Relaxed structures from a DFT study of the gas-phase oxidative addition Rh(CH2CHCH2)(CO)2 + HF → RhH(CH2CHCH2)F(CO)2

They can include metastable forms and fragments. Learned potentials proposed many of the starting structures.

A free molecule (5 C, 1 F, 6 H, 2 O and 1 Rh atoms, singlet), relaxed in ωB97X-D3(BJ):
15
pbc="F F F"
Rh 0.077 0.719 0.183
C 1.278 -0.696 -0.806
H 1.605 -0.548 -1.839
H 2.078 -0.831 -0.071
C 0.027 -1.392 -0.604
H -0.607 -1.563 -1.483
C -0.553 -1.543 0.643
H -1.584 -1.9 0.717
H 0.054 -1.518 1.552
C -1.007 1.741 1.49
O -1.541 2.343 2.285
C -0.793 1.292 -1.368
O -1.288 1.664 -2.322
F 1.238 0.31 1.746
H 1.015 1.923 -0.122

A free molecule (5 C, 1 F, 6 H, 2 O and 1 Rh atoms, singlet), relaxed in ωB97X-D3(BJ):
15
pbc="F F F"
Rh -0.02 0.604 0.099
C 1.262 -1.12 -0.195
H 2.166 -1.061 -0.806
H 1.38 -1.372 0.864
C 0.027 -1.357 -0.84
H -0.006 -1.362 -1.934
C -1.182 -1.214 -0.121
H -2.123 -1.226 -0.676
H -1.216 -1.472 0.942
C -1.551 1.739 0.447
O -2.46 2.378 0.662
C 1.437 1.855 0.356
O 2.305 2.563 0.517
F 0.063 -0.005 2.072
H -0.082 1.052 -1.386
